Relaxed structures from a DFT study of interstitial Cu at the P core of the 30° Shockley partial in GaP (F-43m)

They can include metastable forms and reference structures, such as a clean host or a free molecule. Learned potentials proposed many of the starting structures, and made any amorphous part.

The defect in the dipole's cell (CuGa288P288, charge +1), relaxed in r2SCAN:
577
Lattice="20.6184 -18.908 0.9328 19.5518 18.908 -0.8187 0 0 15.4207" pbc="T T T"
P 12.017 9.057 -0.342
Ga 27.621 9.826 -0.277
P 16.538 5.896 -0.173
Ga 25.442 6.669 -0.197
P 18.742 9.033 -0.155
P 25.411 9.027 -0.201
Ga 14.272 9.83 -0.221
Ga 20.971 9.813 -0.15
P 14.288 12.193 -0.197
P 21.072 2.741 -0.066
Ga 16.607 3.54 -0.108
Ga 23.289 3.528 -0.091
P 23.224 5.886 -0.144
Ga 18.772 6.675 -0.142
P 20.97 12.174 -0.117
Ga 16.532 12.971 -0.125
Ga 23.19 12.954 -0.145
P 23.21 15.316 -0.072
Ga 21.181 0.384 0.046
P 16.592 15.331 -0.042
Ga 18.833 16.131 -0.017
P 12.474 -0.445 0.142
Ga 14.631 0.393 0.054
Ga 25.827 -2.745 0.23
Ga 12.495 -2.814 0.278
P 28.169 -6.665 0.389
Ga 10.315 -6.063 0.45
P 30.427 -3.447 0.389
Ga 30.411 -5.83 0.482
P 10.346 -3.745 0.455
P 8.069 -6.739 0.57
Ga 5.861 -2.798 0.687
Ga 32.696 -2.7 0.827
P 5.903 -0.411 0.829
Ga 3.749 0.415 0.928
P 39.643 -0.408 1.06
Ga 37.438 0.395 1.118
P 32.869 -0.355 1.228
P 4.044 2.767 1.159
Ga 6.307 3.501 1.275
P 6.384 5.905 1.33
Ga 33.164 3.603 1.441
P 33.199 5.952 1.476
Ga 8.669 6.689 1.548
P 9.216 -0.603 1.615
P 30.953 2.885 1.608
Ga 28.759 6.727 1.61
P 28.743 9.074 1.63
Ga 10.902 9.87 1.567
P 11.009 2.686 1.659
Ga 13.235 3.529 1.742
P 13.168 5.892 1.667
P 26.56 5.9 1.723
Ga 15.413 6.681 1.741
P 15.389 9.042 1.72
Ga 24.302 9.808 1.736
P 17.727 2.746 1.843
P 24.407 2.746 1.84
Ga 26.616 3.538 1.776
P 19.887 5.888 1.793
Ga 22.112 6.669 1.784
P 22.081 9.028 1.773
Ga 17.628 9.822 1.77
P 17.638 12.182 1.804
P 24.295 12.167 1.765
Ga 19.869 12.967 1.822
P 28.887 -0.391 1.883
Ga 24.536 0.388 1.937
Ga 19.953 3.53 1.851
P 19.917 15.329 1.902
Ga 22.143 16.125 1.885
P 15.651 -0.401 2.035
P 22.323 -0.403 1.973
Ga 11.313 0.356 2.003
Ga 17.864 0.391 1.992
P 18.01 -16.143 2.121
Ga 20.229 -15.344 2.091
P 20.233 -3.543 2.107
Ga 15.778 -2.76 2.134
Ga 22.456 -2.759 2.109
P 20.29 -12.983 2.165
Ga 15.86 -12.182 2.221
Ga 22.513 -12.191 2.178
P 15.865 -9.826 2.245
P 22.545 -9.832 2.202
Ga 18.084 -9.043 2.203
Ga 24.775 -9.044 2.247
P 18.065 -6.685 2.187
P 24.776 -6.685 2.219
Ga 20.287 -5.9 2.172
P 13.573 -3.563 2.223
P 26.973 -3.534 2.199
Ga 29.206 -2.707 2.24
Ga 30.941 0.628 2.241
Ga 13.611 -5.924 2.263
Ga 27.013 -5.892 2.291
Ga 9.19 -2.896 2.308
P 29.282 -9.85 2.396
Ga 11.418 -9.077 2.371
P 11.404 -6.726 2.398
P 31.536 -6.662 2.444
Ga 6.957 -5.965 2.511
P 6.974 -3.61 2.561
Ga 7.221 0.381 2.635
Ga 33.79 -5.907 2.654
P 33.84 -3.547 2.736
Ga 36.105 -2.777 2.827
P 2.731 -0.411 2.863
Ga 0.531 0.4 2.918
P 36.339 -0.418 3.028
Ga 34.145 0.362 3.125
P 7.511 2.7 3.159
P 34.248 2.753 3.326
Ga 32.095 6.72 3.424
Ga 9.791 3.442 3.5
Ga 29.887 3.695 3.547
P 9.788 5.831 3.483
P 29.857 6.018 3.538
P 12.019 9.047 3.517
Ga 12.026 6.672 3.571
Ga 14.265 9.832 3.636
Ga 27.633 9.831 3.576
P 14.358 2.741 3.711
P 27.728 2.756 3.697
P 16.532 5.889 3.685
P 23.231 5.889 3.709
Ga 18.767 6.672 3.714
Ga 25.449 6.679 3.656
P 18.743 9.032 3.7
P 25.417 9.037 3.653
Ga 20.973 9.816 3.705
P 14.28 12.197 3.662
P 20.981 12.179 3.737
Ga 16.524 12.972 3.735
Ga 23.205 12.965 3.71
Ga 27.802 0.374 3.827
P 21.077 2.744 3.787
Ga 16.597 3.529 3.753
Ga 23.292 3.53 3.762
P 16.576 15.332 3.823
P 23.257 15.332 3.78
Ga 18.813 16.129 3.843
P 19.004 -0.402 3.911
P 25.605 -0.405 3.904
Ga 14.479 0.389 3.934
Ga 21.211 0.387 3.891
P 21.329 -16.139 4.013
Ga 23.563 -15.344 4.032
Ga 19.114 -2.759 4.026
P 12.235 -0.423 4.046
Ga 16.901 -15.349 4.066
P 16.959 -12.984 4.133
P 23.632 -12.982 4.104
Ga 19.177 -12.193 4.101
P 19.195 -9.832 4.127
Ga 21.42 -9.045 4.127
P 21.408 -6.687 4.108
Ga 16.951 -5.906 4.116
Ga 23.638 -5.904 4.132
P 16.901 -3.548 4.057
P 23.587 -3.548 4.06
Ga 12.442 -2.778 4.14
Ga 25.817 -2.753 4.093
Ga 25.856 -12.179 4.206
P 25.916 -9.822 4.185
Ga 14.756 -9.052 4.184
P 14.737 -6.697 4.175
P 28.172 -6.662 4.244
P 30.442 -3.443 4.239
P 12.545 -9.845 4.266
Ga 28.162 -9.035 4.301
Ga 10.26 -5.906 4.314
Ga 30.415 -5.828 4.335
P 10.222 -3.512 4.326
P 8.061 -6.722 4.425
Ga 5.934 -2.796 4.537
P 6.187 -0.426 4.633
Ga 32.733 -2.731 4.67
Ga 31.01 0.624 4.723
Ga 3.94 0.392 4.751
P 39.579 -0.409 4.932
Ga 37.378 0.398 5.002
P 4.089 2.757 5.004
P 33.061 -0.412 5.073
Ga 6.343 3.528 5.072
P 6.4 5.896 5.162
Ga 33.185 3.608 5.276
P 33.206 5.956 5.332
P 30.989 2.87 5.425
Ga 8.647 6.671 5.36
Ga 10.898 9.869 5.417
P 10.949 2.671 5.518
P 13.157 5.877 5.523
Ga 28.754 6.734 5.49
P 28.741 9.079 5.494
Ga 13.201 3.508 5.604
Ga 26.608 3.542 5.612
P 19.889 5.887 5.647
P 26.556 5.904 5.578
Ga 15.401 6.671 5.597
Ga 22.113 6.668 5.636
P 15.386 9.034 5.572
P 22.08 9.026 5.628
Ga 17.625 9.817 5.624
Ga 24.301 9.803 5.591
P 24.29 12.16 5.625
P 29.066 -0.341 5.728
P 17.733 2.747 5.695
P 24.4 2.746 5.696
Ga 19.957 3.53 5.704
P 17.641 12.178 5.655
Ga 19.872 12.966 5.672
P 19.924 15.329 5.746
Ga 22.15 16.131 5.723
P 15.674 -0.406 5.832
P 22.301 -0.405 5.844
Ga 17.879 0.391 5.813
Ga 24.504 0.387 5.818
Ga 20.218 -15.342 5.949
P 17.996 -16.142 5.98
P 20.287 -12.981 6.02
Ga 22.513 -12.186 6.034
P 18.063 -6.684 6.047
Ga 20.285 -5.901 6.03
P 13.577 -3.569 6.046
P 20.229 -3.544 5.968
Ga 15.78 -2.764 5.973
Ga 22.451 -2.76 5.968
Ga 11.177 0.359 6.047
Ga 15.865 -12.179 6.075
P 15.867 -9.824 6.104
P 22.547 -9.826 6.056
Ga 18.084 -9.042 6.061
Ga 24.781 -9.039 6.104
P 24.784 -6.678 6.073
Ga 13.616 -5.928 6.104
Ga 27.023 -5.88 6.144
P 26.995 -3.516 6.051
Ga 29.235 -2.675 6.087
P 29.283 -9.86 6.247
Ga 11.418 -9.081 6.193
P 11.407 -6.732 6.19
P 31.532 -6.662 6.301
Ga 6.951 -5.977 6.378
Ga 9.158 -2.893 6.375
Ga 33.784 -5.905 6.519
P 6.951 -3.628 6.455
P 33.827 -3.544 6.614
P 2.764 -0.403 6.649
Ga 36.088 -2.765 6.694
Ga 0.559 0.401 6.724
Ga 7.085 0.404 6.683
P 36.268 -0.402 6.925
Ga 34.057 0.421 7.048
P 7.464 2.735 7.017
P 9.157 -0.599 7.061
P 34.235 2.785 7.192
P 9.77 5.848 7.321
Ga 32.087 6.726 7.278
Ga 9.758 3.465 7.355
Ga 29.894 3.591 7.382
P 29.873 5.95 7.385
Ga 12.016 6.672 7.419
P 12.018 9.048 7.368
Ga 27.621 9.825 7.434
P 27.71 2.773 7.542
P 16.538 5.896 7.538
Ga 25.442 6.669 7.514
P 25.411 9.027 7.509
Ga 14.265 9.827 7.488
P 14.288 12.191 7.513
Ga 27.88 0.421 7.62
P 14.377 2.742 7.559
P 21.072 2.741 7.645
Ga 16.604 3.54 7.602
Ga 23.29 3.528 7.62
P 23.224 5.886 7.566
Ga 18.771 6.675 7.568
P 18.742 9.033 7.555
Ga 20.97 9.813 7.56
P 20.97 12.173 7.593
Ga 16.531 12.971 7.585
Ga 23.19 12.954 7.565
P 23.211 15.316 7.637
P 25.666 -0.392 7.73
P 16.592 15.331 7.668
Ga 18.832 16.131 7.692
P 18.966 -0.4 7.774
Ga 14.63 0.395 7.764
Ga 21.181 0.384 7.756
P 21.339 -16.14 7.857
Ga 16.901 -15.345 7.928
Ga 23.573 -15.344 7.866
P 16.884 -3.544 7.915
P 23.596 -3.54 7.912
Ga 19.101 -2.757 7.883
Ga 25.827 -2.744 7.939
P 12.474 -0.444 7.853
P 16.958 -12.981 7.99
P 23.64 -12.982 7.95
Ga 19.176 -12.192 7.956
Ga 25.88 -12.203 8.01
P 19.198 -9.831 7.983
P 25.915 -9.836 8.037
Ga 14.746 -9.05 8.04
Ga 21.423 -9.043 7.981
P 14.722 -6.691 8.033
P 21.413 -6.684 7.962
Ga 16.94 -5.903 7.973
Ga 23.643 -5.898 7.984
Ga 12.494 -2.812 7.989
P 12.525 -9.825 8.122
Ga 28.157 -9.042 8.146
P 28.168 -6.667 8.098
P 30.427 -3.447 8.099
Ga 10.316 -6.064 8.161
Ga 30.409 -5.831 8.191
P 10.347 -3.747 8.166
P 8.07 -6.741 8.28
Ga 5.862 -2.797 8.396
Ga 32.695 -2.7 8.537
P 5.905 -0.416 8.529
Ga 3.757 0.419 8.637
P 39.642 -0.408 8.768
Ga 37.438 0.395 8.827
P 32.869 -0.355 8.938
P 4.057 2.77 8.865
Ga 6.322 3.538 8.926
P 6.389 5.902 9.015
Ga 33.164 3.603 9.151
P 33.199 5.952 9.187
Ga 8.641 6.672 9.205
P 9.219 -0.607 9.324
P 10.989 2.697 9.341
P 30.953 2.886 9.319
Ga 28.759 6.727 9.32
P 28.743 9.074 9.341
Ga 10.898 9.867 9.268
Ga 13.22 3.531 9.446
P 13.168 5.893 9.368
P 26.56 5.9 9.433
Ga 15.409 6.68 9.45
P 15.389 9.041 9.428
Ga 24.302 9.807 9.446
Ga 26.617 3.538 9.487
P 19.887 5.888 9.504
Ga 22.112 6.669 9.494
P 22.081 9.028 9.484
Ga 17.627 9.821 9.48
P 17.638 12.182 9.514
P 24.295 12.166 9.475
Ga 19.869 12.967 9.531
P 28.888 -0.391 9.593
Ga 24.536 0.388 9.647
P 17.727 2.746 9.552
P 24.407 2.746 9.55
Ga 19.952 3.53 9.561
P 19.917 15.329 9.612
Ga 22.142 16.124 9.592
P 15.652 -0.401 9.744
P 22.323 -0.403 9.684
Ga 11.309 0.371 9.706
Ga 17.864 0.391 9.702
P 18.009 -16.144 9.831
Ga 20.229 -15.345 9.798
P 20.233 -3.543 9.817
Ga 15.778 -2.76 9.844
Ga 22.456 -2.759 9.819
P 20.288 -12.984 9.872
Ga 15.86 -12.182 9.931
Ga 22.512 -12.193 9.875
P 22.545 -9.832 9.91
Ga 18.084 -9.043 9.912
Ga 24.775 -9.041 9.946
P 18.065 -6.685 9.897
P 24.775 -6.683 9.927
Ga 20.287 -5.901 9.881
P 13.573 -3.563 9.933
P 26.973 -3.533 9.908
Ga 29.206 -2.707 9.949
P 15.866 -9.826 9.955
Ga 13.611 -5.924 9.974
Ga 27.012 -5.891 9.997
Ga 9.191 -2.897 10.018
Ga 30.941 0.628 9.951
P 29.281 -9.859 10.1
Ga 11.418 -9.078 10.081
P 11.404 -6.727 10.109
P 31.535 -6.664 10.153
Ga 6.957 -5.967 10.22
P 6.975 -3.613 10.269
Ga 7.221 0.38 10.328
Ga 33.789 -5.908 10.363
P 33.84 -3.548 10.446
Ga 36.105 -2.777 10.537
P 2.727 -0.412 10.567
Ga 0.529 0.4 10.626
P 36.339 -0.418 10.738
Ga 34.145 0.362 10.835
P 7.511 2.703 10.836
P 34.248 2.753 11.036
Ga 32.096 6.72 11.135
Ga 9.787 3.441 11.194
P 9.786 5.831 11.157
P 29.858 6.018 11.249
P 12.019 9.048 11.222
Ga 29.887 3.695 11.258
Ga 12.026 6.673 11.267
Ga 14.265 9.832 11.344
Ga 27.633 9.831 11.287
P 14.355 2.741 11.414
P 27.728 2.756 11.408
P 16.532 5.889 11.392
P 23.231 5.889 11.419
Ga 18.768 6.672 11.424
Ga 25.449 6.679 11.366
P 18.743 9.032 11.409
P 25.417 9.038 11.363
Ga 20.973 9.816 11.415
P 14.28 12.197 11.371
P 20.98 12.178 11.447
Ga 16.524 12.971 11.444
Ga 23.204 12.963 11.419
Ga 27.802 0.374 11.537
P 21.077 2.744 11.497
Ga 16.595 3.529 11.461
Ga 23.292 3.53 11.472
P 16.575 15.332 11.533
P 23.254 15.33 11.489
P 19.004 -0.402 11.622
P 25.606 -0.405 11.614
Ga 14.48 0.389 11.642
Ga 21.212 0.387 11.602
Ga 18.813 16.128 11.552
P 21.328 -16.14 11.721
Ga 23.562 -15.345 11.726
Ga 19.114 -2.759 11.736
P 12.235 -0.421 11.748
Ga 16.901 -15.349 11.775
P 16.959 -12.984 11.843
P 23.621 -12.983 11.811
Ga 19.176 -12.193 11.809
Ga 25.836 -12.168 11.806
P 19.195 -9.832 11.837
Ga 21.42 -9.045 11.834
P 21.408 -6.687 11.818
Ga 16.952 -5.907 11.826
Ga 23.638 -5.903 11.841
P 16.901 -3.549 11.767
P 23.587 -3.547 11.77
Ga 12.442 -2.777 11.848
Ga 25.817 -2.753 11.803
P 25.911 -9.816 11.892
Ga 14.757 -9.052 11.894
P 14.737 -6.697 11.885
P 30.442 -3.442 11.949
P 12.545 -9.845 11.977
Ga 28.158 -9.032 11.992
P 28.171 -6.66 11.952
Ga 10.261 -5.906 12.025
Ga 30.415 -5.827 12.042
P 10.223 -3.512 12.036
P 8.061 -6.721 12.136
Ga 5.932 -2.805 12.242
P 6.175 -0.429 12.323
Ga 32.733 -2.731 12.379
Ga 31.01 0.624 12.433
Ga 3.927 0.384 12.457
P 39.578 -0.41 12.641
Ga 37.377 0.398 12.712
P 4.073 2.751 12.714
Ga 6.321 3.5 12.727
P 33.061 -0.412 12.783
P 6.364 5.911 12.824
Ga 33.185 3.608 12.987
P 33.207 5.956 13.043
Ga 8.666 6.713 13.002
P 30.989 2.869 13.136
Ga 10.905 9.874 13.119
P 10.954 2.67 13.215
P 13.159 5.873 13.221
Ga 28.754 6.735 13.2
P 28.741 9.079 13.204
Ga 13.208 3.504 13.312
Ga 26.608 3.542 13.323
P 26.556 5.904 13.289
Ga 15.407 6.672 13.305
Ga 22.113 6.668 13.347
P 15.386 9.034 13.281
P 22.08 9.026 13.338
Ga 17.626 9.816 13.334
Ga 24.301 9.804 13.302
P 24.289 12.161 13.336
P 29.066 -0.341 13.439
P 17.732 2.746 13.404
P 24.4 2.746 13.406
Ga 19.957 3.53 13.414
P 19.889 5.887 13.357
P 17.64 12.178 13.365
Ga 19.871 12.965 13.382
Ga 22.148 16.127 13.433
P 15.673 -0.406 13.541
Ga 17.879 0.391 13.524
Ga 24.504 0.387 13.528
P 19.923 15.328 13.457
P 22.301 -0.406 13.555
P 17.996 -16.142 13.69
Ga 20.218 -15.342 13.657
P 20.285 -12.981 13.73
Ga 22.508 -12.183 13.739
Ga 20.285 -5.902 13.74
P 20.229 -3.544 13.679
Ga 15.781 -2.765 13.683
Ga 22.452 -2.761 13.679
Ga 15.866 -12.179 13.786
P 15.867 -9.824 13.815
P 22.544 -9.825 13.767
Ga 18.085 -9.042 13.771
Ga 24.775 -9.035 13.809
P 18.064 -6.685 13.758
P 24.783 -6.676 13.784
Ga 13.616 -5.928 13.813
P 13.577 -3.569 13.754
P 26.996 -3.517 13.761
Ga 29.235 -2.676 13.797
Ga 11.186 0.358 13.751
Ga 11.418 -9.081 13.904
P 11.407 -6.731 13.9
Ga 27.023 -5.88 13.853
P 29.28 -9.839 13.955
P 31.532 -6.659 14.01
Ga 6.951 -5.976 14.088
Ga 9.159 -2.892 14.084
Ga 33.786 -5.904 14.228
P 6.95 -3.624 14.165
P 33.828 -3.543 14.325
Ga 36.089 -2.765 14.404
P 2.761 -0.407 14.36
Ga 7.066 0.348 14.377
Ga 0.555 0.399 14.434
P 36.269 -0.402 14.635
Cu 7.498 5.106 14.733
P 9.161 -0.592 14.773
Ga 34.058 0.421 14.758
P 7.484 2.71 14.754
P 34.236 2.785 14.903
P 9.784 5.843 15.047
Ga 32.088 6.726 14.988
Ga 9.82 3.423 15.096
Ga 29.894 3.591 15.093
P 29.873 5.95 15.095
Ga 12.068 6.691 15.125
Ga 27.88 0.42 15.33
P 14.379 2.74 15.269
P 27.71 2.772 15.253
P 25.666 -0.393 15.441
P 18.966 -0.4 15.485
P 21.336 -16.141 15.568
Ga 16.901 -15.345 15.638
Ga 23.568 -15.346 15.579
P 16.884 -3.544 15.625
P 23.596 -3.541 15.623
Ga 19.101 -2.757 15.593
P 16.958 -12.981 15.701
P 23.624 -12.987 15.662
Ga 19.177 -12.192 15.668
Ga 25.837 -12.175 15.718
P 19.198 -9.831 15.694
P 25.915 -9.822 15.748
Ga 21.422 -9.042 15.693
P 14.722 -6.691 15.743
P 21.414 -6.684 15.673
Ga 16.94 -5.903 15.684
Ga 23.643 -5.899 15.696
P 12.526 -9.825 15.833
Ga 14.746 -9.049 15.751
Ga 28.158 -9.037 15.863
